beta-lead fluoride(211) slab
functional: r2SCAN+rVV10
surface energy: 0.46 J m-2